the gas-phase dissociative ionization e⁻ + SiMe3(dmae) → SiMe3⁺ + dmae + 2 e⁻, dmae: 2-dimethylaminoethoxo
functional: r²SCAN-D4//ωB97X-D3(BJ)
remark: not checked against measurements
thermodynamic threshold energy at 0 K: 10.79 eV

amorphous InGaZnO4 (cooled at 3 K/ps), Ga atom (bonded to 4 O; to 5 O without the defect; 2.58 Å from the defect) at an O vacancy (charge +2; the missing O was bonded to 2 In, 1 Ga and 1 Zn; nearest metals Zn at 2.0 Å, In at 2.4 Å, Ga at 2.6 Å, In at 2.8 Å and Zn at 3.2 Å)
functional: DFT (r2SCAN)
remark: such values missed their lab check; a learned potential made the glass
⁷¹Ga QCC (C_Q): 27.4 MHz
electric-field-gradient (EFG) asymmetry η: 0.84

rutile MgF2 (P42/mnm), Fe on Mg's site
functional: r²SCAN with HSE06 band edges
remark: this method missed its lab check on levels
ZPL of the conduction-band-to-defect transition (initial charge state +1): 5.03 eV
lattice reorganization energy λ (e⁻ capture, initial q = +1): 1.65 eV
avg. phonon energy (e⁻ capture at q = +1): 66 meV
HR factor S, lower limit (e⁻ capture, charge state +1): 25.1
classical ΔE$_b$ for nonradiative electron capture at charge +1: 1.73 eV
PL band width W(300 K) for electron capture by the +1 state: 0.84 eV

pyridine adsorbed on GaN(0001), with OH on three in four of the top Ga atoms and H2O on the rest, coverage 0.95 per nm², intact
functional: rev-vdW-DF2//r²SCAN+rVV10
remark: not checked against measurements; the slab has an unscreened polarization field; the surface is metastable, as it has a lower form
E$_{slab}$+ads − E$_{slab}$ − E$_{ads}$,free: -0.70 eV

In-Ga-Zn oxide (amorphous, 1:3:6 metal atomic ratio), O atom (bonded to 2 In and 2 Zn; 3.93 Å from the defect) at an O vacancy holding two H (charge +2; as one H on metal and a hydroxyl; the missing O was bonded to 1 In, 1 Ga and 2 Zn; nearest metals Ga at 1.9 Å, Zn at 2.0 Å, Zn at 2.2 Å, In at 3.1 Å and Ga at 3.5 Å)
functional: HSE06 on r²SCAN geometries
remark: such values missed their lab check; a learned potential made the glass; the sign means little, as η is near 1
¹⁷O quadrupolar coupling constant C_Q: -1.49 MHz

splitting of a free PHBr molecule into neutral PH and Br fragments
functional: B2GP-PLYP-D3(BJ)//ωB97X-D3(BJ)
remark: not checked against measurements
BDE at 0 K: 2.67 eV

gaseous Ir(hfac)(cod), name: (1,5-cyclooctadiene)(hexafluoroacetylacetonato)iridium
functional: ωB97M-V//ωB97X-D3(BJ)
remark: not checked against measurements
ionisation energy (vertical): 7.55 eV
ionization energy (adiabatic): 7.37 eV
vertical electron affinity: 1.26 eV
EA (adiabatic): 1.74 eV
VDE of the anion: 2.06 eV

isolated neutral Cl–Lu diatomic system, lowest unrestricted SCF solution located
functional: scalar-relativistic CCSD(T)
remark: less sure, as one determinant describes the pair poorly; unlike r2SCAN's
net number of unpaired electrons at 1 Å: 2